Computed values

We ran r2SCAN+rVV10 on SeSn$_{2}$Te (P2$_{1}$/m) and found that its volume is 30 Å³ per atom.